Computed values

When Cd(C4H4N2)(SCN)2 (space group C2/m) is calculated with r²SCAN+D4, the calculated minimum direct energy gap is 2.42 eV. When monoclinic indium orthovanadate (space group C2/m) is calculated with DFT-r2SCAN, the ΔHf is -2.26 eV per atom. We ran r²SCAN+rVV10 on BiInTe(100) surface (space group Pnma) and found that its E_vac − E_VBM (semilocal DFT) is 5.32 eV and its EA (semi-local DFT) is 4.56 eV. We ran DFT-HSE06 on Dy₃InSe₂ (space group Immm) (remark: 4f levels left out) and found that its calculated E_gap is 0.00 eV.